When TaCo2Al (Fm-3m, No. 225) ((001) biaxial strain, ε = -2.25%) is calculated with HSE06, the volume is 13 Å³/atom.
When Sc4InGaN2 (P-6m2, No. 187) is calculated with PET-OMat-S (machine-learned potential), the volume is 17 Å³/atom.